Computed values

A Fe substitutional in diamond (C) (q = +1, spin S = 1/2) was studied in r2SCAN, where its Fe self-force constant (same in all directions) equals 37.0 eV/Å².